DFT results

| Crystal | Space group | System | Theory | Remark | Result |
|---|---|---|---|---|---|
| Sc4COCl4 | - | neutral Cl vacancy (site 1 of 2) in a sheet, 20-atom cell | PW91 | - | density of states within about 0.4 eV of the Fermi energy 0.368 states/eV per atom |
| NbWSe4 | P-6m2 | As substitutional on Se (As_{Se}) (next to 3 Nb), 1 out of 16 | GFN1-xTB (tight binding) | - | density of states within about 0.4 eV of the Fermi energy 0.624 states/eV per atom |
| ε-Ag3Sn | Pmmn | Pd substitutional on Ag (Pd_{Ag}) (site 1 of 2), 1 out of 24 | DFT-PBE | - | density of states within about 0.4 eV of the Fermi energy 0.268 states/eV per atom |
| dyscrasite (Ag3Sb) | Pmm2 | - | LAK | - | density of states within about 0.4 eV of the Fermi energy 0.275 states/eV per atom |
| WMoTe4 | P21/m | - | PBE+D3(BJ) | - | density of states within about 0.4 eV of the Fermi energy 0.333 states/eV per atom |
| Pt2GeSi | Pmc21 | neutral Si on the Pt site (Si_{Pt}) (next to 2 Ge, 4 Pt and 4 Si), 32-atom supercell | DFT (LDA) | - | density of states within about 0.4 eV of the Fermi energy 0.291 states/eV per atom |
| β-Sn | I41/amd | - | DFT-PBEsol | - | density of states within about 0.4 eV of the Fermi energy 0.477 states/eV per atom |
| Ta3Se5S | - | 2D form | revPBE | doubtful | density of states within about 0.4 eV of the Fermi energy 0.456 states/eV per atom |
| HfNbO4 | P-4m2 | - | DFT-PBE | doubtful | density of states within about 0.4 eV of the Fermi energy 0.519 states/eV per atom |
| Pb2GeSn | R3m | Sb substitutional on Ge (Sb_{Ge}), 14.3% Sb-doped | DFT-r2SCAN | - | density of states within about 0.4 eV of the Fermi energy 0.199 states/eV per atom |
| Nb2SSe3 | - | 2D form | DFT-PBEsol | doubtful | density of states within about 0.4 eV of the Fermi energy 0.669 states/eV per atom |
| C15 HfFe2 | - | neutral vacant Fe site (Va_{Fe}), 24-atom supercell | DFT-PBEsol | - | density of states within about 0.4 eV of the Fermi energy 0.933 states/eV per atom; electron spin polarization in an energy window around EF -10.68 %; total spin magnetic moment of the cell 21.86 Bohr magnetons; largest local magnetic moment (spin contribution) 1.822 Bohr magnetons |